Calculated properties

NiAs-type SnAu, Au-site W, sublattice concentration 1/16; HSE12s; density of states within about 0.4 eV of the Fermi level: 0.377 states/eV per atom
Zn4PdY (F-43m, No. 216); OFR2; density of states within about 0.4 eV of the Fermi level: 0.536 states/eV per atom
Rh2Pt2Ca3Ge4 (Immm, No. 71), neutral antisite Pt on the Rh sublattice, 33 atoms per supercell; HSE06; density of states within about 0.4 eV of the Fermi level: 0.312 states/eV per atom
CSi7 (P-4m2, No. 115); PBEsol; density of states within about 0.4 eV of the Fermi level: 0.089 states/eV per atom
Sn4AuNi2 (R-3m, No. 166), Au-site As, sublattice concentration 1/4; HSE06; density of states within about 0.4 eV of the Fermi level: 0.303 states/eV per atom
HfRhPtZn (I-4m2), neutral Pt vacancy, 32-atom cell; MS-B86bl; density of states within about 0.4 eV of the Fermi level: 0.343 states/eV per atom
Ni2PdSi4 (R-3m, No. 166), Si-site Al (9-fold site), sublattice concentration 1/16; HSE12; density of states within about 0.4 eV of the Fermi level: 0.206 states/eV per atom
Al2NP (P-4m2, No. 115), N-site O, sublattice concentration 1/8; SCAN+rVV10; density of states within about 0.4 eV of the Fermi level: 0.059 states/eV per atom
Zn6Pd5 (C2/m, No. 12), Pd-site Pt (site 3 of 3), sublattice concentration 1/15; rev-vdW-DF2; density of states within about 0.4 eV of the Fermi level: 0.308 states/eV per atom
TaZr3Se8, isolated sheet; optPBE-vdW; density of states within about 0.4 eV of the Fermi level: 0.360 states/eV per atom
delta-Pd2Al3 (P-3m1); MVS; density of states within about 0.4 eV of the Fermi level: 0.221 states/eV per atom
Pd2Si (P-62m), Mn substituting for Si (site 1 of 2), 16.7% Mn; HSE06; density of states within about 0.4 eV of the Fermi level: 0.249 states/eV per atom; spin polarisation near the Fermi level: 2.56 %; net spin moment of the cell: 4.91 μB; largest spin moment on one atom: 4.438 μB
Sn2PtLa (P21/m, No. 11), La-site K (15-fold site), sublattice concentration 1/8; vdW-DF-cx; density of states within about 0.4 eV of the Fermi level: 0.386 states/eV per atom
IrHfGe (Pnma, No. 62); r²SCAN; density of states within about 0.4 eV of the Fermi level: 0.505 states/eV per atom
Ni5MnP (P4/mmm, No. 123), Ni-site Pt (11-fold site), sublattice concentration 1/20; BEEF-vdW; density of states within about 0.4 eV of the Fermi level: 0.611 states/eV per atom; spin polarisation near the Fermi level: 27.51 %; net spin moment of the cell: 17.14 μB; largest spin moment on one atom: 3.510 μB
Ti4O5 (I4/m, No. 87); LDA; density of states within about 0.4 eV of the Fermi level: 0.504 states/eV per atom